Computed values

Within r²SCAN, InRh5Zr2 (space group Pbam) is found to have a formation energy from the elements of -0.82 eV per atom.
Within r²SCAN, strontium hexafluoroarsenate (space group Pm-3m) is found to have a formation energy from the elements of -2.63 eV per atom.
Within r²SCAN, TlSr2IO6 (space group R3) is found to have a formation energy from the elements of -1.67 eV per atom.
Ba2LaSbO6 (space group Fm-3m) was studied in r²SCAN, where its formation energy from the elements equals -2.85 eV per atom.